Simulation summary

Task: estimate the r2SCAN+rVV10 result for HfCl4 adsorbed on a full inhibitor layer of 3-hexyne (bound by hexyne → C6H9* + ½ H2; 3.4 per nm²), less one molecule per cell, on W(110) (clean surface) (1.48 nm² supercell).
Answer: shortest chlorine–tungsten distance, from the molecule to the surface 3.36 Å, height of the precursor Hf atom above the topmost heavy atom of the undisturbed layer 1.2 Å and Bader charge of the adsorbate -0.06 e